First-principles data

According to r2SCAN+rVV10, CaCuSbTe3 (P21/m) has an n-type DOS effective mass of 0.58 mₑ, a conduction band effective density of states N_c at 300 K of 1.1e+19 cm⁻³, a spacing of the two lowest CBs of 0.06 eV, a hole effective mass of 0.79 mₑ, a density of states effective mass of holes of 3.7 mₑ and a valence band effective density of states N_v at 300 K of 1.8e+20 cm⁻³. At the r2SCAN level, NbNaK₂OF₅ (I4mm, no. 107) shows an n-type DOS effective mass of 15 mₑ, a conduction band effective density of states N_c at 300 K of 1.4e+21 cm⁻³, a gap to the next-higher conduction band in the same spin channel of 0.00 eV, a density of states effective mass of holes of 30 mₑ and a valence band effective density of states N_v at 300 K of 4e+21 cm⁻³. At the r2SCAN level, magnesium hexafluorozirconate (Fm3̄m, no. 225) shows an n-type DOS effective mass of 27 mₑ, a conduction band effective density of states N_c at 300 K of 3.5e+21 cm⁻³, a spacing of the two lowest CBs of 0.00 eV, a hole effective mass of 3.9 mₑ, a density of states effective mass of holes of 18 mₑ and a valence band effective density of states N_v at 300 K of 1.8e+21 cm⁻³. According to r2SCAN+U, MoUCdO₆ (P4₂nm, no. 102) has an n-type DOS effective mass of 4.9 mₑ, a conduction band effective density of states N_c at 300 K of 2.7e+20 cm⁻³, a gap to the next-higher conduction band in the same spin channel of 0.04 eV, an absolute energy difference between the majority- and minority-spin conduction band edges of 0.19 eV, a hole effective mass of 2.1 mₑ and a density of states effective mass of holes of 1.6 mₑ.